Computed values

formula & symmetry & theory & shear modulus (Hill average) [GPa] & Young's modulus (Hill average) [GPa] \\
\hline
SrCaTi$_{2}$O$_{6}$ & Fm-3m & PBEsol+U & 117.1 & 288.7 \\